DFT results

the reaction Ni(PF3)2* → Ni(PF3)* + PF3* on Ni/Si-terminated NiSi(010) (axes b < a < c) by harmonic transition-state theory on optB88-vdW//rev-vdW-DF2 (remark: the same calculation in rev-vdW-DF2 missed its lab check on barriers) => log10 of the forward rate constant in s⁻¹ (200 °C) 6.5, log10 of the forward rate constant in s⁻¹ (300 °C) 7.6, log10 of the forward rate constant in s⁻¹ (400 °C) 8.3, log10 of the backward rate constant in s⁻¹ (300 °C, per site at unit coverages) 2.9
free-standing WSi2N4 monolayer with an Au adatom by dielectric-dependent range-separated hybrid r2SCAN (remark: a charge is only barely stable) => most stable charge with Fermi level in mid gap -1 e, highest stable charge 1 e, lowest stable charge -1 e
Pd atom at the [1-100]-axis symmetric tilt grain boundary on the (11-21) plane of hcp Ru, one solute atom per 0.84 nm² by DFT (PBEsol) (remark: only its sign in r2SCAN was checked against measurements) => Rice-Wang change in the work of separation per solute atom (negative if embrittling) (solute left where the cleavage finds it) -1.13 eV
amorphous In-Ga-Zn oxide (In:Ga:Zn = 1:3:6), O atom (bonded to 3 Zn; 3.19 Å from the defect) at an O vacancy holding one H (charge -1; as H on metal; the missing O was bonded to 1 Ga and 3 Zn; nearest metals Zn at 1.9 Å, Zn at 2.0 Å, Ga at 2.1 Å, Zn at 2.7 Å and Ga at 2.8 Å) by DFT (r2SCAN) (remark: such values missed their lab check; a learned potential made the glass; metals trap two of the electrons, and in HSE06 such forms are almost never as stable as charge +1) => quadrupole coupling C_Q of ¹⁷O 3.43 MHz, field-gradient asymmetry η 0.23
a regular Si-O bond near the interface of HfO2/nitrided SiO2 on Si(001), 1.4 Å into the amorphous SiO2 from interface 2, the first interface of SiO2 with HfO2, total charge 0, reaction: among the atoms of Si-O + a free H atom, a step that breaks Hf-O and Hf-O and forms Hf-O, Hf-O, Hf-O and O-H by LC-ωPBE (remark: one path at one site in one model; may include a change elsewhere in the stack; not checked against measurements) => energy of the initial state relative to the neutral site alone and a free H atom 0.02 eV
α-cristobalite SiO2(101) with 4.9 single silanols per nm², reaction O-AlEt2* + H2 → O-AlHEt* + C2H6 (co-reactant's ligand exchange; following O-H* + AlEt3 → O-AlEt2* + C2H6; the grafted Al is bonded to one O and one OH of the surface), 1.63 nm² cell by HSE06-D3(BJ)//r2SCAN+rVV10 with a ωB97M-V cluster correction (remark: r2SCAN+rVV10 missed its lab check on barriers) => activation barrier (from the adsorbed state) 1.79 eV, transition-state energy (relative to the separated reactants) 1.71 eV, reverse barrier (from the adsorbed products) 1.63 eV
cubic O3Y2, Ge substitutional on Y (Ge(Y)), on the Y site with 6 O neighbours at a mean 2.28 Å, net spin 1 μB at charge 0 and 0 μB at charge -1 by HISS + one-dimensional multiphonon theory with HSE06 coupling (remark: one charge is never the lowest (negative U); one vibration describes it poorly; such values missed their lab check badly, and real capture can be far faster) => direct multiphonon capture cross-section at 300 K (electron capture at charge 0) 1.7e-17 cm²
reaction W(CH3)* → W* + CH3* on Si-terminated tetragonal WSi2(112) precovered with 14.5 Si per nm², 1.24 nm² cell by RPBE//rev-vdW-DF2 (remark: the surface itself rearranges; the search may have missed a lower arrangement of the layer) => activation barrier from the adsorbed reactant 0.85 eV